First-principles data

formula & symmetry & method & average partial charge on barium by Bader partitioning [e] & average partial charge on gold by Bader partitioning [e] & average partial charge on zinc by Bader partitioning [e] \\
\hline
Ba$_{3}$Au$_{2}$Zn$_{3}$ & Cmcm, no. 63 & r²SCAN & 1.19 & -1.22 & -0.38 \\